Task: estimate the DFT (r2SCAN) result for a Si dangling bond back-bonded to three C atoms near the interface of SiO2 on the polar faces of 4H-SiC (model 3) (Si-face (0001) 4H-SiC under study at interface 1 with SiO2, defect depth 0.7 Å in the 4H-SiC) (remark: one site in one model; the same calculation in HSE06 failed its lab check).
Answer: thermodynamic charge-state transition energy (+1/0) measured from the valence band top of 4H-SiC 1.07 eV and thermodynamic charge-state transition energy (0/-1) measured from the valence band top of 4H-SiC 2.44 eV